Simulation summary

Q: What does DFT (r2SCAN) give for vacancy-compensated La-doped Pca2₁ ZrO2, La on 12.5% of cation sites and vacancies on 3.12% of O sites ((001)-oriented film at 0% biaxial strain, single Zr28La4O62 special quasirandom structure) (remark: not checked against measurements; the polar phase is strongly distorted)?
A: The calculated bandgap energy (counting any defect levels) is 4.09 eV.

Q: What does HSE06 on r2SCAN geometries give for the perfect screw dislocation in cubic gallium(III) antimonide (F-43m) (b = 1/2⟨110⟩, line direction ⟨110⟩, lowest-energy core found, periodic dislocation dipole, core separation 21 Å) (remark: this method missed its lab check)?
A: The highest occupied electronic state referenced to the bulk valence band edge (bulk E_g = 0.78 eV) is 0.11 eV and the LUMO energy above the bulk valence-band edge, with a bulk bandgap of 0.78 eV is 0.64 eV.

Q: What does DFT (r2SCAN) give for gallium-doped P6₃mc ZnO with 1.39% substitution on the zinc sublattice (5.9×10²⁰ dopant atoms/cm³) (periodically repeated neutral dopants, lattice constants fixed at the undoped r2SCAN values, no SOC) (remark: the same calculation in HSE06 missed its lab check)?
A: The calculated bandgap shift of the undoped host with the same number of added electrons and a uniform compensating background is -0.012 eV, the blue shift of the absorption edge of the undoped host at the same electron concentration in jellium is 0.947 eV, the m*_opt (undoped host + jellium, same electron concentration) is 0.395 m0 and the bare plasma frequency ω_p of the dopant-free host with equally many electrons in jellium is 1.43 eV.

Task: estimate the DFT (r2SCAN) result for an In atom occupying a Zn lattice site in zinc(II) oxide (q = +1) (remark: such values missed their lab check).
Answer: initial-state O 1s BE shift vs. the perfect crystal (avg. of 4 atoms, 2.1 Å from defect center) 0.87 eV and O 1s initial-state CLS (binding-energy scale, perfect-crystal reference) of one atom at a distance of 3.1 Å from the defect centre 0.56 eV